Calculated properties

Task: estimate the r2SCAN meta-GGA result for La5Cu4GaAl15 in I4mm.
Answer: mean Bader basin volume (La) 22.9 Å³, mean Bader basin volume (Cu) 25.5 Å³, mean Bader basin volume (Ga) 28.5 Å³ and mean Bader basin volume (Al) 16.7 Å³

Task: estimate the r2SCAN meta-GGA result for orthorhombic Y2Zn3Ga5 in Ibam, orthorhombic.
Answer: mean Bader basin volume (Y) 16.8 Å³, mean Bader basin volume (Zn) 17.1 Å³ and mean Bader basin volume (Ga) 19.2 Å³

Task: estimate the r2SCAN meta-GGA result for rhombohedral Sc6CrO12 in R-3, rhombohedral.
Answer: mean Bader basin volume (Sc) 8.4 Å³, mean Bader basin volume (Cr) 6.0 Å³ and mean Bader basin volume (O) 12.6 Å³

Task: estimate the r²SCAN+rVV10 result for monoclinic PaH3F9 in Cc, monoclinic.
Answer: mean Bader basin volume (Pa) 14.6 Å³, mean Bader basin volume (H) 0.9 Å³ and mean Bader basin volume (F) 15.4 Å³

Q: What does r2SCAN meta-GGA give for monoclinic CoFe2Se4 in C2/m, monoclinic?
A: The mean Bader basin volume (Co) is 11.1 Å³, the mean Bader basin volume (Fe) is 11.2 Å³ and the mean Bader basin volume (Se) is 26.1 Å³.

Task: estimate the r2SCAN meta-GGA result for rhombohedral La12Y6Sc in R-3, rhombohedral.
Answer: mean Bader basin volume (La) 37.3 Å³, mean Bader basin volume (Y) 32.7 Å³ and mean Bader basin volume (Sc) 32.3 Å³

Q: What does r2SCAN meta-GGA give for Ce2SbON in I-4m2?
A: The mean Bader basin volume (Ce) is 18.4 Å³, the mean Bader basin volume (Sb) is 38.5 Å³, the mean Bader basin volume (O) is 11.7 Å³ and the mean Bader basin volume (N) is 13.4 Å³.

Task: estimate the r²SCAN+rVV10 result for cubic MgSc6Te8 in Fm-3m, cubic.
Answer: mean Bader basin volume (Mg) 6.5 Å³, mean Bader basin volume (Sc) 12.3 Å³ and mean Bader basin volume (Te) 39.9 Å³

Q: What does r2SCAN meta-GGA give for orthorhombic MgHf5Zn6 in Immm, orthorhombic?
A: The mean Bader basin volume (Mg) is 5.9 Å³, the mean Bader basin volume (Hf) is 16.8 Å³ and the mean Bader basin volume (Zn) is 20.0 Å³.

Task: estimate the r²SCAN+rVV10 result for rhombohedral Cs3Rb3BaI8 in R-3m, rhombohedral.
Answer: mean Bader basin volume (Cs) 41.7 Å³, mean Bader basin volume (Rb) 31.0 Å³, mean Bader basin volume (Ba) 29.6 Å³ and mean Bader basin volume (I) 62.2 Å³

Task: estimate the r2SCAN meta-GGA result for hexagonal NbIrGa in P-62m, hexagonal.
Answer: mean Bader basin volume (Nb) 13.3 Å³, mean Bader basin volume (Ir) 19.9 Å³ and mean Bader basin volume (Ga) 13.2 Å³

Task: estimate the r2SCAN meta-GGA result for tetragonal HfMnRh4Zn2 in P4/mmm, tetragonal.
Answer: mean Bader basin volume (Hf) 11.9 Å³, mean Bader basin volume (Mn) 10.4 Å³, mean Bader basin volume (Rh) 17.5 Å³ and mean Bader basin volume (Zn) 11.3 Å³

Task: estimate the r²SCAN+rVV10 result for orthorhombic K2HBr in Pnma, orthorhombic.
Answer: mean Bader basin volume (K) 22.9 Å³, mean Bader basin volume (H) 22.2 Å³ and mean Bader basin volume (Br) 47.0 Å³

Task: estimate the r2SCAN meta-GGA result for tetragonal Cs4UO2(PO4)2 in P42/nmc, tetragonal.
Answer: mean Bader basin volume (Cs) 33.5 Å³, mean Bader basin volume (U) 15.3 Å³, mean Bader basin volume (P) 2.9 Å³ and mean Bader basin volume (O) 17.4 Å³

Q: What does r²SCAN+rVV10 give for monoclinic Sr2AcUS6 in P21/c, monoclinic?
A: The mean Bader basin volume (Sr) is 19.7 Å³, the mean Bader basin volume (Ac) is 24.4 Å³, the mean Bader basin volume (U) is 18.2 Å³ and the mean Bader basin volume (S) is 32.5 Å³.

Q: What does r2SCAN meta-GGA give for hexagonal La5Ge3C in P63/mcm, hexagonal?
A: The mean Bader basin volume (La) is 24.2 Å³, the mean Bader basin volume (Ge) is 35.6 Å³ and the mean Bader basin volume (C) is 18.7 Å³.

Task: estimate the r²SCAN+U result for monoclinic Y2NiRhO6 in P21/c, monoclinic.
Answer: mean Bader basin volume (Y) 11.9 Å³, mean Bader basin volume (Ni) 8.3 Å³, mean Bader basin volume (Rh) 10.7 Å³ and mean Bader basin volume (O) 11.6 Å³

Task: estimate the r²SCAN+rVV10 result for K2In3Cl8 in C2/m.
Answer: mean Bader basin volume (K) 21.4 Å³, mean Bader basin volume (In) 21.3 Å³ and mean Bader basin volume (Cl) 32.0 Å³

Q: What does r2SCAN meta-GGA give for rhombohedral Pr2Co14Al3 in R-3m, rhombohedral?
A: The mean Bader basin volume (Pr) is 18.4 Å³, the mean Bader basin volume (Co) is 14.5 Å³ and the mean Bader basin volume (Al) is 5.9 Å³.

Task: estimate the r2SCAN meta-GGA result for double perovskite barium magnesium tungstate.
Answer: mean Bader basin volume (Ba) 21.1 Å³, mean Bader basin volume (Mg) 4.8 Å³, mean Bader basin volume (W) 8.4 Å³ and mean Bader basin volume (O) 13.0 Å³

Task: estimate the r2SCAN meta-GGA result for delafossite CuTaN2 in R-3m.
Answer: mean Bader basin volume (Cu) 14.9 Å³, mean Bader basin volume (Ta) 9.8 Å³ and mean Bader basin volume (N) 12.4 Å³

Task: estimate the r2SCAN meta-GGA result for orthorhombic MgGaRhO4 in Imma, orthorhombic.
Answer: mean Bader basin volume (Mg) 4.4 Å³, mean Bader basin volume (Ga) 9.0 Å³, mean Bader basin volume (Rh) 11.5 Å³ and mean Bader basin volume (O) 12.1 Å³

Task: estimate the r²SCAN+U result for rhombohedral NaAgMn2Cl6 in R3, rhombohedral.
Answer: mean Bader basin volume (Na) 9.3 Å³, mean Bader basin volume (Ag) 20.9 Å³, mean Bader basin volume (Mn) 11.5 Å³ and mean Bader basin volume (Cl) 28.9 Å³

Q: What does r2SCAN meta-GGA give for cubic double perovskite strontium aluminum niobate?
A: The mean Bader basin volume (Sr) is 15.3 Å³, the mean Bader basin volume (Al) is 3.2 Å³, the mean Bader basin volume (Nb) is 8.6 Å³ and the mean Bader basin volume (O) is 12.6 Å³.